DFT results

r2SCAN+rVV10 on r2SCAN geometries run on cubic aluminum (Al) (Fm3̄m), cleavage along a (111) plane doped with Ag at Al sites, 3.63 Ag per nm² or 1 per 4 primitive cells of the plane, neutral cell, cut between atomic planes 2.30 Å apart (remark: the same calculation in r2SCAN missed its lab check) finished: change in the relaxed work of separation per Ag atom (its segregation energy from the crystal to the new surface, negative if it embrittles) = -0.27 eV, relative change in the relaxed work of separation (from the pure crystal's) = -7.2 %